hexagonal Dy₃(SeO₃)₄F [#186]
functional: r²SCAN shifted to the HSE06 gap
refractive index at long wavelengths: 1.78
electronic permittivity: 3.15
refractive index at 589 nm: 1.80
birefringence at long wavelengths: 0.005
birefringence at 589 nm: 0.007
Abbe number: 44